Simulation summary

At the MACE-MPA-0 (machine-learned potential) level, Ba₂PtNi₃ (R3̄m) shows a formation enthalpy of -0.11 eV/atom. At the LDA level, HfTi₂O₆ (C2/m) (remark: doubtful: it includes the strain energy of another functional's geometry) shows a formation enthalpy of -3.56 eV/atom. According to PET-MAD-S 1.6 (machine-learned potential), Hg₈S₃Se₄Te (P4/mmm) has a formation enthalpy of -0.08 eV/atom. At the SevenNet-0 (machine-learned potential) level, CaCu₂Sn₂ (I4/mmm) shows a formation enthalpy of -0.28 eV/atom.